Crystal	Symmetry	Method	Result
CsInNpSe3	P2_1/m	r²SCAN+rVV10	magnetic moment per atom 0.60 μB/atom
MnScF7	P2_1	r²SCAN+U	magnetic moment per atom 0.00 μB/atom
Zr2Co2Zn	Immm	r2SCAN	number of 4d electrons per zirconium atom in filled states 3.3; EF-referenced center of mass of the occupied Zr 4d partial DOS -2.19 eV; number of 3d electrons per cobalt atom in filled states 7.9; EF-referenced center of mass of the occupied Co 3d partial DOS -2.16 eV; number of 3d electrons per zinc atom in filled states 9.9; EF-referenced center of mass of the occupied Zn 3d partial DOS -7.35 eV
EuNi12B6	R-3m	r2SCAN	average Bader charge of Eu 1.47 e; average Bader charge of Ni 0.02 e; average Bader charge of B -0.28 e